Compound; Case; Functional; Change in the cell's outward dipole (with the products adsorbed, from the surface before the step) [e Å]
otherwise Cl-passivated Si(001)-(2 × 1) surface; "reaction SiHCl(g) → SiHCl* (addition to dangling bonds; the Si atom bridges the two sites) at the two atoms of one dimer (bare Si and bare Si), slab area 2.36 nm² per cell"; r2SCAN+rVV10; 0.09